DFT results

With optB88-vdW//r2SCAN+rVV10, we obtain for the reaction [C6H5N]H* + Hf(NEtMe)4 → [C6H5N]Hf(NEtMe)3* + HNEtMe (Hf(NEtMe)4 = tetrakis(ethylmethylamido)hafnium) at a full inhibitor layer of aniline (bound by aniline + OH* → C6H6N* + H2O; 4.2 per nm²) on a-HfO2 (6.7 OH/nm²) (1.19 nm² cell) (remark: not checked against measurements; a higher saddle may lie on the way; an unconfirmed saddle; crowded by its periodic images; one patch of a glass that a learned potential made) an activation barrier (from the adsorbed state) of 2.37 eV.

With scalar-relativistic ωB97M-V, we obtain for a pair of neutral Cu and Bi atoms in vacuum (lowest electronic state found, head-on collision, by centre-of-mass energy) (remark: not checked against measurements; lacks spin-orbit coupling, which matters here) a distance of closest approach (at 1 eV) of 1.925 Å, a distance of closest approach (at 3 eV) of 1.824 Å, a distance of closest approach (at 10 eV) of 1.635 Å, a distance of closest approach (at 30 eV) of 1.414 Å and a distance of closest approach (at 100 eV) of 1.151 Å.

Calculations on gaseous RuO2F2 (name: difluorodioxoruthenium) with r2SCAN-D4//ωB97X-D3(BJ) yield an electronic energy of the triplet relative to the singlet of 0.05 eV.

Calculations on the reaction Al(CH3CH(CH2)CH3)2F* → Al(CH3CH(CH2)CH3)2* + F* on Al-terminated Al3Ti(110) with optB88-vdW//rev-vdW-DF2 (remark: this method puts whole depositions too far uphill) yield a reaction energy (each species adsorbed separately) of 0.34 eV.